First-principles data

Q: What does DFT (PBEsol) give for GaAl3N4 (P-43m) (-0.8% biaxial strain in the (001) plane)?
A: The mean electron mass is 0.43 m_e.